We ran DFT-r2SCAN on Ta substituting for Os at the I2 intrinsic stacking fault on (0001) in Os [P63/mmc] (remark: not checked against measurements) and found that its segregation energy at the site closest to the fault plane (negative = bound) is -0.318 eV.
When Co_Ru at the (10-11) CTB in Ru [P63/mmc] is calculated with DFT-r2SCAN (remark: not checked against measurements), the E_seg at the tighter in-plane site of the fault, negative for binding is -0.380 eV.